First-principles data

Crystal & Symmetry & Case & experimental value & Theory & Remark & Result \\
\hline
GeSb$_2$Se$_2$Te$_2$ & No. 166 & - & - & optB88-vdW & - & density of states within about 0.4 eV of the Fermi energy 0.273 states/eV per atom \\
K$_2$HgO$_2$ & No. 139 & (100) facet, film thickness 7.8 Å & - & LDA & - & electron affinity 1.7 eV \\
orthorhombic PtSi & Pnma & (010) surface, 5.4 Å film & - & r2SCAN & - & average distance from each atom to its closest neighbor 2.378 Å; vertical distance between the film's topmost and bottommost nuclei 3.484 Å; shortest interatomic distance 2.364 Å \\
PdNi3 & Pmmm & (110) surface, 4.1 Å film & - & PBEsol & - & density of states within about 0.2 eV of the Fermi energy 1.912 states/eV per atom; spin polarization P close to the Fermi level -78.23 %; largest single-site spin moment (m$_{max}$) 0.756 μ_B \\
Mg$_2$STe & No. 156 & neutral $\mathrm{V_{Mg}}$ (next to 1 S and 3 Te), supercell size: 36 atoms & - & r2SCAN & - & average outward displacement of the defect's nearest neighbors -0.216 Å; largest displacement magnitude among host-lattice atoms 0.323 Å \\
MoAl$_5$ & No. 182 & $\mathrm{Zn_{Al}}$ (site 1 of 3), 1-in-30 replacement & - & r2SCAN & - & a-axis lattice constant 4.859 Å; lattice constant c 8.844 Å; mean dopant–neighbour distance over the 12 closest atoms 2.764 Å; ΔV/V (per-atom volumes) -0.189 % \\
diantimony triselenide (Sb$_2$Se$_3$) & No. 62 & 2D sheet, 1-layer & Sb2Se3 (Pnma): electron affinity = 4.15 eV & HSE06@PBE & - & electron affinity 4.1 eV \\
Mg2CdZn3O6 & P3m1 & neutral Mg interstitial, 36-atom cell, from the pure elements & - & PBE & - & ΔE$_f$ -0.7 eV \\
TaNbP$_4$ & No. 8 & - & - & PET-OMat-S (machine-learned potential) & without LO-TO splitting & maximum zone-center phonon frequency (no LO-TO splitting) 388 cm^-1 \\
copper (Cu) & - & (111) facet, film thickness 6.2 Å & - & PBEsol & - & average distance from each atom to its closest neighbor 2.498 Å; vertical distance between the film's topmost and bottommost nuclei 4.064 Å; shortest interatomic distance 2.498 Å \\
YSc$_4$N$_5$ & No. 139 & - & - & PBEsol & - & density of states within about 0.4 eV of the Fermi energy 0.044 states/eV per atom \\
OsFeSb$_3$As & No. 6 & $\mathrm{P_{Sb}}$ (next to 2 Fe, 1 Os and 3 Sb), with 16.7% phosphorus & - & LDA & - & density of states within about 0.4 eV of the Fermi energy 0.443 states/eV per atom \\